DFT results

## gas-phase reaction WCl5(OiPr) → WCl4(OiPr) + Cl
a collision-limit estimate on PBE0-D3(BJ) results
remark: not checked against measurements
log10(k∞,max/s⁻¹) at 200 °C: -8.0
log10(k∞,max/s⁻¹) at 300 °C: -3.7
log10(k∞,max/s⁻¹) at 400 °C: -0.6

## the (201)[010] symmetric tilt grain boundary in C11b MoSi2
r²SCAN results
minimum Mo–Mo separation: 3.08 Å
closest Mo-Si approach: 2.39 Å
minimum Si–Si separation: 2.20 Å

## a-In-Zn-O (cation ratio In:Zn = 5:1), In atom (neighbours O at 2.03, 2.11, 2.13 and 2.18 Å; nearest metal In at 3.23 Å; 2.34 Å from the defect) at an O vacancy (charge +1; the missing O was bonded to 3 In; nearest metals In at 2.0 Å, In at 2.0 Å, In at 2.3 Å, Zn at 3.4 Å and Zn at 3.5 Å)
HSE06 on r²SCAN geometries results
remark: not checked against measurements; a learned potential made the glass; it may ionize in a larger cell; this method's Ga and In couplings were 30 to 70% too small in two measured radicals; the isotropic part lacks core polarization; this form is never the stable one in HSE06
¹¹⁵In hyperfine tensor average (A_xx + A_yy + A_zz)/3: 461 MHz
¹¹⁵In hyperfine interaction along the principal axis of weakest coupling: 451 MHz
second-strongest principal hyperfine coupling to the indium-115 nucleus: 452 MHz
A_max(¹¹⁵In) (hyperfine principal value of largest magnitude): 480 MHz

## gaseous ZrCp, name: (cyclopentadienyl)zirconium
binary-encounter-Bethe (BEB) theory on Hartree-Fock orbitals with an ωB97M-V threshold results
remark: not checked against measurements; Hartree-Fock's electronic state may differ from DFT's; a ground state's spin is unsure
electron-impact ionisation rate coefficient for Maxwellian electrons at kT = 2 eV: 4.5e-15 m³/s
electron-impact ionisation rate coefficient for Maxwellian electrons at kT = 3 eV: 1.6e-14 m³/s
electron-impact ionisation rate coefficient for Maxwellian electrons at kT = 5 eV: 5.6e-14 m³/s
electron-impact ionisation rate coefficient for Maxwellian electrons at kT = 10 eV: 1.8e-13 m³/s

## β-phase Si3N4(0001) with surface group densities of 6.0 nm⁻² (NH2) and 6.0 nm⁻² (NH), reaction Mo(CO)6 → Mo(CO)5* + CO (neutral ligand's displacement), surface supercell of 1.50 nm²
r²SCAN+rVV10 results
remark: not checked against measurements
barrier height referenced to the adsorbed state: 1.37 eV
apparent barrier referenced to separated reactants: 0.94 eV
ΔE‡_rev (adsorbed products): 0.75 eV
maximum uphill energy along the full pathway through desorption, from any state to any later one: 1.37 eV

## bare Ru(0001) surface, reaction HfCpCl3 → Hf(C5H5)Cl2* + Cl* (HfCpCl3 = trichloro(cyclopentadienyl)hafnium), supercell area of 1.01 nm²
optB88-vdW//r²SCAN+rVV10 results
remark: not checked against measurements
reaction energy from the separated reactants to the adsorbed products: -2.60 eV

## a-Si2N2O with mixed termination (1.7 NH2 + 3.4 OH + 3.4 NH per nm²), reaction N-H* + Si2H6 → N-SiH2(SiH3)* + H2, supercell area of 1.18 nm²
r²SCAN+rVV10 results
remark: its edge-sharing tetrahedra may be unusually reactive; one patch of a glass that a learned potential made; the slab has a lower form
length of the new Si-N bond in the product: 1.73 Å

## bare Cu(111), tetrakis(dimethylamido)hafnium adsorbed on a full inhibitor layer of pivalic acid (bound by tBuCOOH → C5H9O2* + ½ H2; 3.4 per nm²), 1.48 nm² cell
transition-state theory on optB88-vdW//r²SCAN+rVV10 results
remark: not checked against measurements; with estimated vibrations
log10[k_des,mol (s⁻¹)] at 150 °C: 10.9
log10[k_des,mol (s⁻¹)] at 250 °C: 12.5

## reduced-density amorphous InGaZnO4 (ρ = 4.75 g cm⁻³), O atom (neighbours Ga at 1.81 Å (which has 4 O), Zn at 1.89 Å (4 O), Zn at 1.93 Å (4 O)), defect-free, melt-quenched sample 8
LAK ΔSCF on r²SCAN geometries results
remark: not checked against measurements; a learned potential made the glass
O 1s core-level shift (CLS) from the mean O binding energy in the pristine film: -0.46 eV

## transition state of the gas-phase oxidative addition Ru(chd)(CO)2 + SiH2Cl2 → Ru(SiH2Cl)(chd)Cl(CO)2, singlet path; chd: 1,3-cyclohexadiene
ωB97X-D3(BJ) results
magnitude of ν_imag: 102 1/cm
overall charge on the first reactant's atoms by Hirshfeld (stockholder) partitioning: 0.15 e

## cyclo[CCHCHCHCH](ad) → CHCHCHCHC(ad) on PtSi(011) (Si-terminated, axes b < a < c)
harmonic transition-state theory on optB88-vdW//rev-vdW-DF2 results
remark: the same calculation in rev-vdW-DF2 missed its lab check on barriers
log10 k_f(200 °C) in s⁻¹: -7.6
log10 k_f(300 °C) in s⁻¹: -3.9
log10 k_f(400 °C) in s⁻¹: -1.3

## cyclo[C(CHCH3)CHCHCHCH](ads) → cyclo[C(CHCH2)CHCHCHCH](ads) + H(ads) over Al-terminated RuAl (100)
r²SCAN+rVV10//rev-vdW-DF2 results
remark: the same calculation in rev-vdW-DF2 missed its lab check
reaction barrier measured from the adsorbed reactant: 1.45 eV
energy of the activated complex relative to the reactant in the gas phase: -1.18 eV

## dissociation step cyclo[CH2CHCHCHCHCH]_ads → C6H6_ads + H_ads on the W(110) slab
rev-vdW-DF2 results
remark: this method missed its lab check
reaction barrier measured from the adsorbed reactant: 0.08 eV

## Si(111):F with one F per top Si, etch step (*Si)3SiF + CF2(g) → (*Si)2SiF-CF2-*Si (CF2 inserting into the Si-Si back bond), cell area 1.15 nm²
ωB97M-V//r²SCAN+rVV10 with a CCSD(T) cluster correction results
remark: r2SCAN+rVV10 missed its lab check on barriers
E(TS) − E(adsorbed state): 0.53 eV
energy of the TS referenced to the separated reactants: 0.37 eV
E_b,rev: 1.27 eV
E_a,overall (largest rise from any state to a later one): 0.53 eV

## Nb on Zr's site in free-standing monolayer 1T-ZrSe2
HSE06 results
remark: such values missed their lab check
(+1/0) CTL above the VBM: 0.50 eV
donor ionization energy (+1/0): 0.71 eV
vacuum-referenced (+1/0) charge transition level: -5.68 eV
acceptor ionization energy (0/-1): 0.96 eV
(0/-1) CTL below the CBM: 0.24 eV
vacuum-referenced (0/-1) charge transition level: -5.21 eV

## clean GaAs(111)B-(2×2) surface, reaction AsH3(g) → AsH2* + H* (dissociative adsorption) at two atoms of one trimer (bare As and bare As), surface supercell of 1.66 nm²
r²SCAN+rVV10 results
As–As distance for the bond formed in the reaction, in the product: 2.46 Å
H-As bond length of the newly formed bond in the product: 1.53 Å